First-principles data

According to HSE06-D3(BJ)//r2SCAN+rVV10, the reaction InCH3(g) → InCH3* (adsorption of a growth species) on H-covered InN(0001)-2×2 with N adatoms (1.30 nm² cell) (remark: not checked against measurements; a bond of the slab itself opens) has a ΔE_ads (negative when energetically favorable) of -2.25 eV.